silicon, Al_Si–Au_Si complex, charge +1, spin 1/2, about Cs symmetry, nucleus: Si with 3 Si at 2.34 to 2.36 Å and 1 Al at 2.42 Å, 6.13 Å from the atom with the most spin by hybrid DFT (HSE06) (remark: the isotropic part lacks core polarization) -> ²⁹Si A-tensor principal component of least magnitude -10.5 MHz, intermediate-magnitude principal value of the ²⁹Si hyperfine tensor -10.6 MHz, largest-magnitude principal value of the ²⁹Si hyperfine tensor -27.7 MHz